Formula, Space group, Case, Functional, Remark, Result, experiment
L21 ScCo₂Sn, -, "(001) biaxial strain, ε = +1.5%", r2SCAN+rVV10, -, magnetic moment 0.3 μB per atom, unstrained ScCo2Sn (Fm-3m): saturation moment per atom 0.255 μB (at 4.2 or 5 K)
KHS, P2₁/m, "(001) biaxial strain, ε = +2.4%", r2SCAN+D3(BJ), -, calculated minimum direct energy gap 3.850 eV, -
ZnHg₂SeTe₂, P3m1, -, r²SCAN, without LO-TO splitting, top zone-centre optical mode 182 cm⁻¹, -
AuAsTe₄, C2/m, uniaxially strained by -0.75% along [100], r²SCAN, without LO-TO splitting, top zone-centre optical mode 152 cm⁻¹, -
SrMg2Ag4, I4/mmm, -, PET-OMAD-S (machine-learned potential), -, bulk elastic modulus 55 GPa, -
NiO₂, P6₃mc, -, vdW-DF-cx, doubtful: it relaxed to a cell whose proportions differ from the given one's by over 8%, minimum optical phonon frequency ω_min at the Γ point (imaginary modes negative) 46.33 cm⁻¹, -
ZrMo₄VN₆, R3, -, GGA-PBEsol, -, minimum optical phonon frequency ω_min at the Γ point (imaginary modes negative) 165.8 cm⁻¹; phonon resistivity ρph perpendicular to c at T = 300 K 26.71 micro-ohm cm; phonon-limited resistivity along the c axis at 300 K 316.7 micro-ohm cm; electron-phonon coupling constant λ 0.552; electron mean free path (EMFP) at 300 K 3.592 nm, -
InGa₄Al₂As₇, R3m, -, GGA-PBEsol, -, formation enthalpy -0.3 eV/atom, -
Ba₂SnPbO₆, C2/m, uniaxially strained by -1% along [100], TPSS, -, calculated band gap 0.6 eV, -
LuAlCO, P63mc, -, vdW-DF2, without LO-TO splitting, top zone-centre optical mode 756 cm⁻¹, -
AgBiSnS4, Imma, -, GGA-PBEsol, without LO-TO splitting, top zone-centre optical mode 312 cm⁻¹, -
V₃AuCu, I4mm, -, LDA, -, formation enthalpy -0.1 eV/atom, -